- BaAgZn<sub>2</sub>(11-20) surface (R3m), 6.7 Å slab: r2SCAN work function 2.34 eV
- Ag<sub>2</sub>Zn<sub>8</sub>Ga(100) surface (C2/m), 13.4 Å slab: HSE06 work function 4.06 eV
- Au<sub>5</sub>Al(10-10) surface (P-62m), 8.6 Å slab: r2SCAN (remark: doubtful: the k-mesh, or the interpolation on it, may be too coarse) work function 4.96 eV
- Mg<sub>2</sub>Si(100) surface (P4/nmm), 10.3 Å slab: HSE06 (remark: doubtful) work function 3.85 eV
- Mg<sub>2</sub>Pd<sub>4</sub>In<sub>3</sub>(11-20) surface (P-3m1), 4.5 Å slab: r2SCAN work function 4.17 eV
- TiCoNi<sub>2</sub>Si<sub>2</sub>(001) surface (P2<sub>1</sub>/m), 13.9 Å slab: HSE06 work function 4.52 eV
- Ti<sub>5</sub>Se<sub>4</sub>(101) surface (I4/m), 12.9 Å slab: MS-PBEl work function 3.35 eV
- Y<sub>2</sub>Rh<sub>2</sub>In(010) surface (Immm), 8.7 Å slab: WC work function 3.40 eV
- Ti2TaMn3 (P4/mmm), (110) surface, 4.2 Å film: WC (remark: doubtful: the cells may be in different spin or electronic states, so their differences needn't come from the stated change) work function 3.73 eV
- ZrTaIr2 (P4/mmm), (110) surface, 6.3 Å film: PBEsol work function 4.24 eV
- AuSnSb2 (Cmmm), (100) surface, 8.8 Å film: HSE06 work function 4.70 eV
- PtAgCu<sub>2</sub>(100) surface (I4/mmm), 8.0 Å slab: WC work function 4.79 eV